Within ωB97M-V//ωB97X-D3(BJ), gaseous GaMe2(NC4H8) (name: dimethyl(pyrrolidino)gallium) (remark: not checked against measurements) is found to have an adiabatic ionization energy of 7.15 eV.
Within ωB97M-V//ωB97X-D3(BJ), gaseous RhBr2 (name: rhodium dibromide) (remark: not checked against measurements; a ground state's spin is unsure) is found to have an adiabatic ionization energy of 9.69 eV.